Simulation summary

Formula; Symmetry; System; Method; Remark; Result
Mo₂GeSi₃; P4mm; point defect Al_Ge, 1 in every 4 substituted; DFT-r2SCAN; -; density of states within about 0.4 eV of the Fermi level 0.211 states/eV per atom
Cu₁₄ZnGe; Amm2; neutral point defect V_Cu (site 2 of 7), 48 atoms per supercell; DFT-PBEsol; -; density of states within about 0.4 eV of the Fermi level 0.315 states/eV per atom
YCoGe; P4/nmm; neutral point defect Co_Y, 24 atoms per supercell; DFT-HSE06; -; "density of states within about 0.4 eV of the Fermi level 0.304 states/eV per atom; spin polarisation near the Fermi level -14.65 %; net spin moment of the cell 15.22 μB; largest spin moment on one atom 2.047 μB"
TiTaAlN; P-6m2; neutral point defect V_N, 32 atoms per supercell; DFT-r2SCAN; -; density of states within about 0.4 eV of the Fermi level 0.418 states/eV per atom
Mo2As3; P-6m2; -; DFT-HSE06; -; density of states within about 0.4 eV of the Fermi level 0.222 states/eV per atom
RuIr₃Si₂; Pmc2₁; -; DFT-PBEsol; -; "density of states within about 0.4 eV of the Fermi level 0.519 states/eV per atom; shear modulus (Hill average) 124.9 GPa; Young's modulus (Hill average) 329.5 GPa; Poisson's ratio (Hill average) 0.319"
PtPdNi₂Si₂; P4mm; point defect Cu_Ni, 1 in every 8 substituted; r2SCAN+rVV10; -; density of states within about 0.4 eV of the Fermi level 0.258 states/eV per atom
Sn₂GeSi₂; C2/m; point defect Sb_Ge, 1 in every 6 substituted; rev-vdW-DF2; doubtful; density of states within about 0.4 eV of the Fermi level 0.300 states/eV per atom
LaIr₂Ge; I4₁/amd; -; DFT-PBEsol; -; density of states within about 0.4 eV of the Fermi level 0.426 states/eV per atom
Y2Cu2Te; P-6m2; -; HSEsol; -; density of states within about 0.4 eV of the Fermi level 0.518 states/eV per atom
Hf5C4N; C2/m; Mo substituting for Hf (site 1 of 3), 1 in 15; DFT-r2SCAN; -; density of states within about 0.4 eV of the Fermi level 0.184 states/eV per atom
L12 FePd₃; -; point defect Be_Pd, 1 in every 24 substituted; DFT-r2SCAN; -; "density of states within about 0.4 eV of the Fermi level 0.696 states/eV per atom; spin polarisation near the Fermi level -46.54 %; net spin moment of the cell 34.78 μB; largest spin moment on one atom 3.602 μB"